Computed values

Within r2SCAN+rVV10, the band of the bend of OH bonded to Si (mixed with the motion of the slab's own bonds; Si-O stretch of OH bonded to Si; the higher in wavenumber of 2 such; 3 modes per cell) at the reacting site before the step O-H* + HfCl4 → O-HfCl3* + HCl on hydroxylated (101) face of α-cristobalite SiO2 with 4.9 OH nm⁻² present as single silanols (A_cell = 1.6 nm²) is found to have a relative contribution of the named vibration to the band of 58 %.
Within r2SCAN+rVV10, the band of the rock of CH3 bonded to C (mixed with the C-C stretch of CH2 bonded to C and Si; C-C stretch of CH3 bonded to C; the 2nd highest in wavenumber of 3 such; one mode per cell) at the reacting site after the step Si-H* + Si(nPr)Cl3 → Si-Si(nPr)Cl2* + HCl on H-terminated Si(100)-(2×1) (one H per dimer atom) (A_cell = 1.2 nm²) (remark: the product may have lower forms) is found to have a relative contribution of the named vibration to the band of 34 %.